| Formula | Space group | observed | Method | Remark | Enthalpy of formation [eV atom⁻¹] |
|---|---|---|---|---|---|
| PdPt$_6$ | R-3m | - | PBEsol | - | 0.09 |
| Cu$_2$O (copper(I) oxide) | Imma | Cu2O (Pn-3m): formation enthalpy -170.8 kJ/mol (298 K) | N12 | doubtful: it includes the strain energy of another functional's geometry | -0.26 |
| VRuIrSi$_3$ | Pmm2 | - | HSE06 | doubtful: it includes the strain energy of another functional's geometry | -0.53 |
| HgCu2SbS4 | I-42m | - | LDA | doubtful: it includes the strain energy of another functional's geometry | -0.26 |
| ZrNiSi$_2$ | Pmn2$_1$ | - | LDA | doubtful: it includes the strain energy of another functional's geometry | -0.72 |
| Sb$_8$S$_9$ | R-3m | - | rev-vdW-DF2 | - | -0.30 |
| Fe$_5$Ga$_2$Ge | I4/mmm | - | PBEsol | - | -0.15 |
| Rb$_2$AgAsF$_6$ | Fm-3m | - | r2SCAN | - | -2.33 |